Calculated properties

polar orthorhombic Pca2₁ ZrO2 with La on an Zr site paired with a vacant O site at the 180° domain wall on (010), with the tetragonal pattern reversed and the polar layers in register, which is locally Pbca, charge +1, defect at (0, 0, 0) and (-0.25, -0.25, -0.25) of the non-polar parent's cell, 3-fold O site, one defect per 54 Å² of wall by LDA on r2SCAN+rVV10 geometries (remark: not checked against measurements; the defect changes its form as the wall passes; a layer can be half reversed, so the wall's places are only nominal; uncorrected for its images' field, which can attract the wall) → E_bind (defect–wall, positive when attractive) -0.019 eV
CuCl2(001) facet, reaction Cu* + 2 Cl* + H2(g) → Cu vacancy + CuHCl(g) + HCl(g) at a top Cu atom (originally bonded to 4 Cl), 1.67 nm² cell by RPBE//r2SCAN+rVV10 (remark: r2SCAN+rVV10 missed its lab check on which materials etch; a lower magnetic state may exist; its electronic state is in doubt) → ΔE_overall per atom removed 2.40 eV
the gas-phase ion-pair formation e⁻ + AlMeEt → AlMe⁺ + C2H5⁻ + e⁻ by B2GP-PLYP-D3(BJ)//ωB97X-D3(BJ) (remark: not checked against measurements) → thermodynamic energy threshold E_thr at 0 K 9.64 eV
Cl-covered Ge(001)-2×1, neutral P atom on Ge's site, 1.28 nm² cell by HSE06-D3(BJ)//r2SCAN+rVV10 (remark: r2SCAN+rVV10 missed its lab check; its electronic state is in doubt) → E_seg, 9th → 6th layer (negative if favorable) -0.03 eV, segregation energy from the ninth atomic layer to the top atomic layer, with that site's Cl gone to the gas as ½ Cl2 (negative if favourable) 0.55 eV
gas-phase reaction SnF4 + H2O → SnF3(OH) + HF by transition-state theory on r2SCAN-D4//PBE0-D3(BJ) (remark: not checked against measurements; the saddle lies below the separated products; the reactants first form a complex; the barrier from the reactants' complex may be much higher) → log10 of the pseudo-first-order rate constant in s⁻¹ at 100 Pa of co-reactant and 200 °C 4.9, log10 of the pseudo-first-order rate constant in s⁻¹ at 100 Pa of co-reactant and 300 °C 4.6, log10 of the pseudo-first-order rate constant in s⁻¹ at 100 Pa of co-reactant and 400 °C 4.4
bare Ru(0001), reaction RuCpEt(CO)2 → Ru(C5H5)Et(CO)* + CO* (RuCpEt(CO)2 = dicarbonyl(cyclopentadienyl)(ethyl)ruthenium), 1.01 nm² cell, gas at 10 Pa by transition-state theory on r2SCAN+rVV10 (remark: this method missed its lab check on sticking probabilities) → log₁₀ of the net reaction rate per surface site (s⁻¹) at 150 °C, side reactions ignored 4.2, log₁₀ of the net reaction rate per surface site (s⁻¹) at 250 °C, side reactions ignored 4.2, log₁₀ of the net reaction rate per surface site (s⁻¹) at 350 °C, side reactions ignored 4.1, log₁₀ of the net reaction rate per surface site (s⁻¹) at 450 °C, side reactions ignored 4.1
zincblende CdS (F-43m, no. 216), carbon on the sulfur site by DFT-HSE06 → C–Cd nearest-neighbour bond length for charge 0 2.25 Å, C off-site displacement, q = 0 0.11 Å, C–Cd nearest-neighbour bond length for charge -1 2.19 Å, C off-site displacement, q = -1 0.09 Å, C–Cd nearest-neighbour bond length for charge -2 2.15 Å, C off-site displacement, q = -2 0.02 Å
Si-N bond-breaking step in wet etching of SiCN (modeled by the Si(CH3)(OH)2-NHSiH3 cluster) by liquid water, 3 further explicit waters, in pure water, associative path by ωB97M-V/SMD//B3LYP-D4 (remark: this method missed its lab check; ωB97M-V's Si-N barriers are far below those from measured etch rates) → gas-phase electronic term ΔE‡_gas of the Gibbs energy of activation at 25 °C 41.4 kJ mol⁻¹, continuum solvation term of the activation Gibbs energy ΔG‡ at 25 °C -5.9 kJ mol⁻¹, ΔZPE term of the free-energy barrier ΔG‡ at 25 °C 12.6 kJ mol⁻¹, thermal enthalpy term in the activation free energy at 25 °C -4.9 kJ mol⁻¹, entropy term (-TΔS) of the free energy barrier at 25 °C 56.3 kJ mol⁻¹
one Zr atom on free-standing graphene with a four-atom hole (one C and its three neighbours) whose 6 rim atoms each carry one H, at the transition state for passing through by r2SCAN+rVV10 → energy required to deform the sheet 1.51 eV
gaseous BMe2(NMe2) by PBE0-D3(BJ) → B-C bond distance, center to ligand 1.579 Å, B-N bond distance, center to ligand 1.405 Å, IAO charge on the central B 0.32 e, QTAIM charge on the central B 2.05 e
hydroxylated monoclinic HfO2(001), with 7.6 bridging OH per nm², reaction O-H* + ZnEt2 → O-ZnEt* + C2H6 (first ligand exchange), 1.06 nm² cell by rev-vdW-DF2//r2SCAN+rVV10 (remark: r2SCAN+rVV10 missed its lab check on barriers) → activation energy from the adsorbed state 0.54 eV, TS energy vs. separated reactants -0.26 eV, Ea,rev (from adsorbed products) 1.81 eV, max(Ej − Ei) over all states i and later states j of the reaction path, including the desorbed state 0.54 eV
InGaZnO4 (amorphous), O atom (bonded to 1 In, 1 Ga and 1 Zn; 3.66 Å from the defect) at an O vacancy (charge 0; the missing O was bonded to 2 Ga and 1 Zn; nearest metals Ga at 1.3 Å, Zn at 1.9 Å, Ga at 2.5 Å, Ga at 3.1 Å and Zn at 3.4 Å) by DFT-r2SCAN (remark: such values missed their lab check; a learned potential made the glass) → ¹⁷O NMR quadrupolar coupling parameter C_Q 5.21 MHz, electric-field-gradient (EFG) asymmetry η 0.67